Simulation summary

a 4-atom Mn cluster on Si(111), with one CH3 on each top Si atom, lowest form found, unreacted with the surface
functional: r2SCAN+rVV10
remark: this method missed its lab check; rests on an intact structure that is metastable against reacting with the surface
average energy per atom needed to remove all atoms of the cluster from the surface to vacuum as free atoms: 1.17 eV